| Formula | System | Theory | Remark | Result |
|---|---|---|---|---|
| amorphous SiO2 surface with an OH density of 4.1 nm⁻² | reaction O-H* + PH3 → O-PH2* + H2, 10 Pa gas pressure, 1.45 nm² cell | transition-state theory on r²SCAN+rVV10 | this method missed its lab check on sticking probabilities; one patch of a glass that a learned potential made; the slab has a lower form | log10(net TOF / s⁻¹) at 150 °C, without competing reactions -28.6; log10(net TOF / s⁻¹) at 250 °C, without competing reactions -23.0; log10(net TOF / s⁻¹) at 350 °C, without competing reactions -19.2; log10(net TOF / s⁻¹) at 450 °C, without competing reactions -16.4 |
| 1T-TiTe2 | at the r2SCAN equilibrium geometry | r²SCAN + Boltzmann transport with a constant mean free path | this method missed its lab check; without dispersion, so weakly bound layers or chains may lie too far apart; the lattice has imaginary phonons at 295 K in one or more functionals; the mean Hall coefficient's sign depends on the scattering that is assumed; so anisotropic that a polycrystal's value can lie far from the mean | ordinary low-field Hall coefficient RH for B ∥ a at 295 K (negative for electrons) -39.5 ×10⁻¹⁰ m³/C; initial slope dρ_H/dB of the ordinary Hall resistivity at 295 K for B ∥ c (negative if electron-like) 1.33 ×10⁻¹⁰ m³/C; directionally averaged low-field Hall coefficient R0 at T = 295 K -25.9 ×10⁻¹⁰ m³/C |
| the reaction AlClF2* → AlClF* + F* on Al/Ni-terminated NiAl(110) | - | optB88-vdW//rev-vdW-DF2 | the same calculation in rev-vdW-DF2 missed its lab check | forward activation barrier from the adsorbed reactant 0.78 eV; ETS relative to the gas-phase reactant -1.18 eV |
| ZnO (wurtzite), Be content 25% of cation sites | (0001) film, equibiaxial strain +1%, one SQS realization, cell contents Zn36Be12O48 | DFT (r2SCAN) | the same calculation in r2SCAN+rVV10 missed its lab check | optical dielectric constant normal to the c-axis 3.86; εzz^∞ (z ∥ c) 3.92 |
| decomposition of surface-bound WO2Br to surface-bound WOBr and oxygen adatom on W(110) | - | harmonic transition-state theory on optB88-vdW//rev-vdW-DF2 | the same calculation in rev-vdW-DF2 missed its lab check on barriers | 200 °C forward rate constant, log10(k/s⁻¹) 11.2; 300 °C forward rate constant, log10(k/s⁻¹) 11.5; 400 °C forward rate constant, log10(k/s⁻¹) 11.7; log₁₀(k_−1/s⁻¹), reverse step, per site with θ = 1 for each reacting adsorbate, T = 300 °C 3.7 |
| the gas-phase reaction PtCl2(CO)2 → PtCl(CO)2 + Cl | - | optB88-vdW//PBE0-D3(BJ) | not checked against measurements | 298 K enthalpy of reaction 319.1 kJ mol⁻¹ |
| the gas-phase reaction Cu(acac)(PH3) → Cu(acac) + PH3 | acac: acetylacetonato | a collision-limit estimate on PBE0-D3(BJ) | not checked against measurements | log10 k∞ (s⁻¹), upper bound, 200 °C 1.2; log10 k∞ (s⁻¹), upper bound, 300 °C 3.9; log10 k∞ (s⁻¹), upper bound, 400 °C 5.8 |
| dissociative electron ionisation of an isolated SiFClI2 molecule into SiFI2⁺, atomic chlorine and 2 outgoing electrons | - | PBE0-D3(BJ)//ωB97X-D3(BJ) | not checked against measurements | thermochemical threshold Eth(0 K) 12.07 eV |
| surface reaction CH2CHCCH* → CHCHCCH* + H* on the Si-terminated IrSi(011) surface (axes b < a < c) | - | rev-vdW-DF2 | this method missed its lab check | forward activation barrier from the adsorbed reactant 0.72 eV; ETS relative to the gas-phase reactant -2.10 eV |
| gas-phase dissociative electron attachment e⁻ + SiMe3(NEtMe) → SiMe2(NEtMe)⁻ + CH3 | - | B2GP-PLYP-D3(BJ)//ωB97X-D3(BJ) | not checked against measurements | thermochemical threshold Eth(0 K) 3.00 eV |
| (3-aminopropyl)triethoxysilane adsorbed on hydroxylated anatase TiO2(001), with 4.7 terminal OH per nm² | not dissociated, surface concentration 0.78E14 cm-2 | r²SCAN+rVV10 | not checked against measurements; the real surface's reconstruction is left out | energy of adsorption, negative when adsorption is favorable -1.88 eV |
| the gas-phase silylation MoO2Cl2 + Si2H6 → MoO2(SiH3)Cl + SiH3Cl | - | r²SCAN-D4//ωB97X-D3(BJ) | not checked against measurements; a species has a lower, rearranged form | H(products) − H(reactants) at 298 K 36.6 kJ mol⁻¹ |
| HfCl4 adsorbed on bare RuAl(110) | coverage 1.00 per nm², intact | r²SCAN+rVV10 | at best metastable, as a reacted form is lower in r2SCAN+rVV10 | shortest Hf_ads–Al_surf bond distance 2.57 Å; shortest Cl_ads–Ru_surf bond distance 2.50 Å; maximum change in Hf–Cl bond length upon adsorption 0.162 Å |
| conversion of N2H4* + F* to NH2NH* + HF* on the N termination of ε-TaN(10-11) | - | harmonic transition-state theory on r²SCAN+rVV10//rev-vdW-DF2 | the same calculation in rev-vdW-DF2 missed its lab check on barriers; a reactant or product has no intact minimum | log10 of the forward rate coefficient in s⁻¹ per surface site at 200 °C, for unit coverages of the reactants -5.7; log10 of the forward rate coefficient in s⁻¹ per surface site at 300 °C, for unit coverages of the reactants -2.1; log10 of the forward rate coefficient in s⁻¹ per surface site at 400 °C, for unit coverages of the reactants 0.4 |
| amorphous In-Ga-Zn oxide (In:Ga:Zn = 1:1:2) | O atom (bonded to 1 In, 1 Ga and 1 Zn; 3.41 Å from the defect) at an O vacancy (charge 0; the missing O was bonded to 1 In and 2 Zn; nearest metals In at 1.8 Å, Zn at 1.8 Å, Zn at 2.2 Å, Zn at 2.8 Å and In at 3.4 Å) | DFT (r2SCAN) | not checked against measurements; a learned potential made the glass; with the core hole its sign may differ | initial-state contribution to the O 1s binding energy shift from the average over O atoms in the defect-free film -0.23 eV; O 1s binding energy shift in the initial-state approximation, relative to the same atom without the defect -0.03 eV |
| Cl-for-O substitution in amorphous In-Zn oxide with 1 In to every 1 Zn | parent site O, CN = 4: Zn 1.97 Å, In 2.17 Å, In 2.17 Å, In 2.22 Å, Fermi level: CBM, references: ½Cl2, ½O2 | DD-PBE0 | a learned potential made the glass; not checked against measurements; one site in one model | formation energy at charge +1 1.59 eV |